Formula & Symmetry & Theory & Formation enthalpy [eV/atom] \\
\hline
CsPbBiCl6 & P312 & PBEsol & -1.35 \\